Within HSE06 ΔSCF, an As atom (bonded to 1 Al at 2.45 Å and 3 Ga at 2.46 Å; 0.7 Å into the GaAs from the interface) in a stack of pseudomorphic Al0.25Ga0.75As/GaAs(001) (remark: atoms' shifts narrowly missed their lab check; one small model of the interface; the alloy is an ordered stand-in) is found to have an As 3d binding energy shift relative to the average inside the GaAs layer of -0.05 eV.
Within r2SCAN ΔSCF, As_O in monoclinic Ga2O3 (charge -1, on the O site with 3 Ga at 1.84 to 1.94 Å, atom: As with 5 Ga at 2.25 to 2.73 Å and 4 O at 2.82 to 2.85 Å, part of the defect) (remark: such values missed their lab check) is found to have an As 3d core-level shift with respect to As_Ga in the +2 charge state of -6.81 eV, an As 3d initial-state CLS vs. As_Ga (q = +2) of -6.43 eV and a final-state relaxation contribution to the As 3d BE shift (reference: As on the Ga sublattice at charge +2) of -0.38 eV.
As on B's site in cubic BAs (space group F-43m) (charge 0, atom: As with 4 As at 2.40 to 2.43 Å, part of the defect) was studied in HSE06 ΔSCF on r2SCAN geometries (remark: such values missed their lab check), where its As 3d BE shift vs. pristine crystal equals -0.27 eV.
Si_As in GaAs (charge -1, atom: As with 4 Ga at 2.44 to 2.47 Å, 4.0 Å from the defect) was studied in r2SCAN ΔSCF (remark: such values missed their lab check; one k-point can split like atoms by about 0.3 eV), where its As 3d BE shift vs. pristine crystal equals -0.28 eV, its initial-state As 3d binding-energy shift with respect to the pristine crystal equals -0.27 eV and its screening contribution to the As 3d binding-energy shift with respect to the pristine crystal equals -0.01 eV.
As_N in β-Si3N4 (charge 0, on the N site with 3 Si at 1.73 to 1.74 Å, atom: As with 3 Si at 2.16 to 2.19 Å and 2 N at 2.78 to 2.79 Å, part of the defect) was studied in PBEsol ΔSCF on r2SCAN geometries (remark: such values missed their lab check), where its As 3d core-level shift with respect to As_Si in the +1 charge state equals -4.72 eV.
Within r2SCAN ΔSCF, a nearest-neighbor C_Ge–As_Ge pair in Ge (at the measured lattice, charge -1, atom: As with 3 Ge at 2.46 to 2.47 Å and 1 C at 3.04 Å, part of the defect) (remark: such values missed their lab check; one k-point can split like atoms by about 0.3 eV) is found to have an As 3d core-level shift with respect to As_Ge in the +1 charge state of -1.26 eV, an As 3d initial-state CLS vs. As_Ge (q = +1) of -1.30 eV and a final-state relaxation contribution to the As 3d BE shift (reference: As on the Ge sublattice at charge +1) of 0.04 eV.
Within PBEsol ΔSCF on HSE06 geometries, an As atom (bonded to 2 Al at 2.45 Å and 2 Ga at 2.46 Å; 0.7 Å into the GaAs from the interface) in a stack of pseudomorphic AlAs/GaAs(001) (remark: atoms' shifts narrowly missed their lab check; one small model of the interface) is found to have an As 3d binding energy shift relative to the average inside the GaAs layer of -0.09 eV, an initial-state contribution to the As 3d core-level shift relative to the mean line inside the GaAs of -0.20 eV and an As 3d binding-energy shift due to final-state effects (reference: average line inside the GaAs) of 0.11 eV.
Within PBEsol ΔSCF on HSE06 geometries, an As atom (bonded to 4 In at 2.63 to 2.65 Å; 8.2 Å into the InAs from the interface) in a stack of HfO2 on the In-terminated InAs(001) surface (remark: atoms' shifts narrowly missed their lab check; one small model of the interface) is found to have an As 3d binding energy shift relative to the average inside the InAs layer of 0.00 eV, an initial-state contribution to the As 3d core-level shift relative to the mean line inside the InAs of 0.00 eV and an As 3d binding-energy shift due to final-state effects (reference: average line inside the InAs) of 0.00 eV.
An As atom (bonded to 1 H at 1.51 Å, 1 As at 2.45 Å and 2 Ga at 2.52 to 2.55 Å; 1.6 Å into the GaAs from the interface) in a stack of Al2O3 on As-terminated GaAs(001) was studied in HSE06 ΔSCF (remark: atoms' shifts narrowly missed their lab check; one small model of the interface), where its As 3d binding energy shift relative to the average inside the GaAs layer equals 1.28 eV.
Within HSE06 ΔSCF on r2SCAN geometries, As on Si's site next to a vacancy of Si in α-quartz SiO2 (space group P3221) (charge -3, atom: As with 4 O at 1.61 to 1.75 Å, part of the defect) (remark: such values missed their lab check; an unsure alignment) is found to have an As 3d core-level shift with respect to As_Si in the +1 charge state of -4.26 eV.
As on Si's site next to Te on Si's site in diamond cubic Si (space group Fd-3m) (charge +1, atom: As with 3 Si at 2.35 to 2.36 Å, part of the defect) was studied in HSE06 ΔSCF on r2SCAN geometries (remark: such values missed their lab check; one k-point can split like atoms by about 0.3 eV), where its As 3d core-level shift with respect to As_Si in the +1 charge state equals -1.23 eV.
Within PBEsol ΔSCF on HSE06 geometries, an As atom (bonded to 2 Ga at 2.48 Å and 2 In at 2.63 to 2.70 Å; 3.6 Å from the defect's centre; 4.0 Å into the In0.5Ga0.5As from the interface) at O on As's site with added H (charge 0; 4.4 Å into the In0.5Ga0.5As from the interface) in a stack of Al2O3 on the As-terminated In0.5Ga0.5As(001) surface (remark: atoms' shifts narrowly missed their lab check; one small model of the interface; the alloy is an ordered stand-in) is found to have an As 3d binding energy shift referenced to the average in the interior of defect-free In0.5Ga0.5As of 0.00 eV, an initial-state term of the As 3d XPS chemical shift, measured from the mean peak position within the In0.5Ga0.5As layer of the defect-free model of -0.01 eV and a final-state contribution to the As 3d binding-energy shift relative to the mean line inside defect-free In0.5Ga0.5As of 0.01 eV.